Computed values

[r2SCAN+rVV10 shifted to the HSE06 gap] Pr2H2I3Br (space group P3m1, trigonal): n⊥c (λ = 589 nm) = 2.36, index of refraction along c at a wavelength of 589 nm = 2.30
[r2SCAN+rVV10 shifted to the HSE06 gap] Cs2CdPH (space group P21/m, monoclinic): index of refraction along c at a wavelength of 589 nm = 2.39, refractive index at 589 nm normal to the bc plane = 2.50, refractive index along the b axis at 589 nm = 3.08
[r2SCAN+rVV10 shifted to the HSE06 gap] C16H20O (space group P21, monoclinic): refractive index along the b axis at 589 nm = 1.71, principal index of refraction at λ = 589 nm with vibration direction 30° from c = 1.73, refractive index at 589 nm for light polarized at 33° to a = 1.78
[r2SCAN shifted to the HSE06 gap] CoGa2Se4 (space group I-4, tetragonal): n⊥c (λ = 589 nm) = 2.77, index of refraction along c at a wavelength of 589 nm = 2.72
[r2SCAN+rVV10 shifted to the HSE06 gap] H2SeBr6 (space group C2/c, monoclinic): refractive index at 589 nm for light polarized at 7° to a = 2.38, refractive index along the b axis at 589 nm = 2.42, refractive index approximately perpendicular to (001) at a wavelength of 589 nm = 2.68
[r2SCAN+rVV10 shifted to the HSE06 gap] FrLiMgPo2 (space group I-4m2, tetragonal): n⊥c (λ = 589 nm) = 2.70, index of refraction along c at a wavelength of 589 nm = 2.71
[r2SCAN+rVV10 shifted to the HSE06 gap] PdPS (space group Pbcn): na(589 nm) = 3.46, refractive index along the b axis at 589 nm = 4.34, index of refraction along c at a wavelength of 589 nm = 4.28
[r2SCAN+rVV10 shifted to the HSE06 gap] Cs2PaSeI5 (space group I4mm, tetragonal): n⊥c (λ = 589 nm) = 2.15, index of refraction along c at a wavelength of 589 nm = 2.22
[r2SCAN shifted to the HSE06 gap] KGaSn2F8 (space group P-1, triclinic): n (λ = 589 nm, E at 33° to b) = 1.61, refractive index at 589 nm for light polarized at 12° to a = 1.64, principal index of refraction at λ = 589 nm with vibration direction 49° from c = 1.65
[r2SCAN+U shifted to the HSE06 gap] Y3Ti3O8Se2 (space group P21/m, monoclinic): principal index of refraction at λ = 589 nm with vibration direction 20° from c = 2.39, refractive index along the b axis at 589 nm = 2.49, refractive index at 589 nm for light polarized at 40° to a = 2.72
[r2SCAN shifted to the HSE06 gap] YCu2ScO4 (space group P-3m1, trigonal): n⊥c (λ = 589 nm) = 2.28, index of refraction along c at a wavelength of 589 nm = 2.09
[r2SCAN shifted to the HSE06 gap] Pu2O2(CN2) (space group P-3m1, trigonal): n⊥c (λ = 589 nm) = 2.21, index of refraction along c at a wavelength of 589 nm = 2.34